First-principles data

compound & space group & case & theory & remark & result \\
\hline
orthorhombic Ga$_2$Se$_3$ & - & $\mathrm{Se_{i}}$ (q = 0) center, Se-rich case, periodic cell with 45 atoms & PET-OMat-S (machine-learned potential) & - & E$_{form}$ 1.34 eV \\
Co$_5$Ni & Pm & - & GGA-PBEsol & doubtful: it relaxed to a cell whose proportions differ from the given one's by over 8% & magnetization M 1.41 Bohr magnetons per atom \\
(100) CaZn$_3$Ge$_2$ surface & C2/m & film 21.5 angstroms in thickness & HSE & - & work function Φ 4.14 eV \\
Rb4AsI & C2/m & - & HSE & doubtful: the gap is so narrow that the bands may be crossed or inverted & calculated bandgap 0.13 eV \\